According to PET-OMAD-S (machine-learned potential), WMoSi4 [C2/m] (+3% shear deformation between [001] and [010]) has an energy relative to the unstrained structure of 6.816 meV per atom and a shear stress of 5.438 GPa.